bct elemental tin [I4/mmm, no. 139] by rVV10 → bulk modulus 43 GPa [experiment: bulk modulus = 56.65 GPa (body-centered tetragonal, high-pressure phase, extrapolated to zero pressure, diamond anvil XRD)]
Ti2WPdSi4 [Pm] by DFT-PBEsol → energy of formation -0.45 eV per atom